Compound & Space group & Method & Modulus of rigidity [GPa] & Young's modulus [GPa] \\
\hline
trigonal Na$_3$Ga$_3$WO$_6$(AsO$_4$)$_2$ & P321 & r²SCAN & 32 & 83 \\